DFT results

DFT-PBEsol run on Ca2LaAgSe4 (Cmmm) finished: computed direct band gap = 1.929 eV